DFT results

We ran DFT (PBEsol) on Rh2CdSn [Fm-3m] and found that its mean nearest-neighbour (NN) spacing is 2.757 Å, its cell length a is 6.367 Å and its average of the 8 shortest interatomic distances from the Cd site is 2.757 Å.